zinc-blende BP in F-43m, Ca on B's site / DD-RSH-CAM (remark: this method missed its lab check on levels) / zero-phonon transition energy for hole capture by the q = -1 defect: 1.42 eV / lattice reorganization energy λ (h⁺ capture, initial q = -1): 0.16 eV / average phonon energy ⟨ħω⟩ for hole trapping at a defect of charge -1: 54 meV / lower bound on the Huang–Rhys factor S for hole capture in charge state -1: 3.0 / crossing-point barrier for nonradiative multiphonon hole capture by the center in charge state -1: 2.41 eV / Eem (radiative h⁺ capture, initial charge -1): 1.26 eV